Simulation summary

Calculations on BaRe(PO₄)₂ in C2/m, monoclinic with r²SCAN yield a ΔEf of -2.5 eV atom⁻¹.
With r²SCAN, we obtain for V₆Ge₂Si in P-62m, hexagonal a maximum on-site magnetic moment of 1.38 μ_B, a Js of 0.20 T and an abs(P(EF)) of 24 %.
With r²SCAN+rVV10, we obtain for RbTlTe₂ in I-4, tetragonal a ΔEf of -0.6 eV atom⁻¹.
Calculations on P₂Te₃ in Cm, monoclinic with r²SCAN+rVV10 yield an exfoliation energy of 15.7 meV Å⁻².
With HSE06, we obtain for P₂SeS₂ in Cm, monoclinic a calculated bandgap energy of 2.4 eV.
With HSE06, we obtain for Sr3Nb2O8 in R-3m a ΔEf of -3.0 eV atom⁻¹.
With r²SCAN+U, we obtain for MnCrO(PO₄) in C2/c, monoclinic a mass per unit volume of 4.04 g/cm3 and an energy relative to the most stable decomposition products of 33 meV atom⁻¹.
With HSE06, we obtain for HT-CuCN in R3m, rhombohedral a calculated direct band gap of 4.07 eV.
With PBEsol+DMFT at 1200 K, paramagnetic, we obtain for CoSiF₆ in R-3, rhombohedral (double counting: following, kelvin: 1200) a paramagnetic DMFT band gap of 7.2 eV, a largest persistent on-site moment along one axis in the paramagnetic DMFT solution of 2.9 μ_B and a largest instantaneous local magnetic moment along one axis from DMFT of 2.96 μ_B.
Calculations on CoAlBO₄ in Imma, orthorhombic with r²SCAN+U yield a maximum on-site magnetic moment of 2.53 μ_B, a Js of 0.00 T and an E(lowest non-FM order) − E(FM) of -15 meV per magnetic atom.
With r²SCAN+rVV10, we obtain for Tl₂InAlTe₄ in I-42m, tetragonal a mass per unit volume of 6.89 g/cm3, an energy relative to the most stable decomposition products of 3 meV atom⁻¹ and a cohesive energy of 3.15 eV atom⁻¹.
With r²SCAN, we obtain for Ba4CuO5 in P21/m a maximum on-site magnetic moment of 0.47 μ_B, a Js of 0.00 T and an E(lowest non-FM order) − E(FM) of -72 meV per magnetic atom.
With r²SCAN, we obtain for SmErCl₆ in P-6, hexagonal a mass per unit volume of 4.54 g/cm3 and an energy relative to the most stable decomposition products of 31 meV atom⁻¹.
Calculations on LaYH₄Cl₂ in R3m, rhombohedral with r²SCAN+rVV10 yield a mass per unit volume of 3.97 g/cm3, an energy relative to the most stable decomposition products of 31 meV atom⁻¹ and a cohesive energy of 3.99 eV atom⁻¹.
Calculations on LiMnVO₄ in Cmcm, orthorhombic (element: Mn) with PBEsol+U+V yield an average linear-response Hubbard U of 7.04 eV, an average metal–ligand intersite Hubbard V from linear response of 1.03 eV and a d-state share of the valence band edge calculated with PBEsol+U+V of 28 %.
Calculations on BeBH₅ in Cmc2₁, orthorhombic with a learned potential, on a structure that the potential relaxed and DFT didn't yield an equilibrium volume V0 from ML force field relaxation only (no DFT relaxation) of 9.18 Å^3/atom, an energy of formation ΔEf from a machine-learned interatomic potential at the geometry optimized with that potential rather than DFT of -0.082 eV atom⁻¹ and a MLIP energy above competing phases (MLIP-relaxed structure, no DFT relaxation) of 37 meV atom⁻¹.